Calculated properties

fragmentation of surface-bound MoO(NH)Cl2 into surface-bound MoOCl2 and NH on the (001) face of beta-Mo2N terminated by molybdenum and nitrogen by rev-vdW-DF2 -> length of the breaking Mo-N bond in the transition state 2.74 Å, modulus of the imaginary harmonic frequency of the transition structure on a rigid slab 99 cm^-1, net Bader charge of the adsorbate at the transition state -1.80 e, ZPE correction to Ea,fwd -0.03 eV